Calculated properties

Crystal & Space group & Method & Formation energy [eV atom⁻¹] \\
\hline
AgPd2Mg & I4/mmm & r²SCAN & -0.4 \\
scheelite-type BiLiF4 & - & r²SCAN+rVV10 & -2.8 \\
Au2Ba3 & R-3 & GGA-PBEsol & -0.6 \\
Al4Fe5Mn & Pmmm & r²SCAN & -0.2 \\
In6YLa & P4/mmm & r²SCAN & -0.6 \\
MnCu2Te3 & P21/m & r²SCAN+rVV10 & -0.2 \\
Ga3Cu2Nb2 & Cmcm & r²SCAN & -0.2 \\
PtMo & Pmma & r²SCAN+rVV10 & -0.4 \\